Calculated properties

ordered Ge<sub>0.25</sub>Si<sub>0.75</sub> in P-4m2 (at 3 GPa) was studied in GW (G0W0 from PBE), where its calculated band gap equals 0.74 eV.
ordered Hf<sub>1.5</sub>Zr<sub>0.5</sub>Mo<sub>3</sub>Cr in R3m was studied in revTPSS, where its calculated band gap equals 0.00 eV.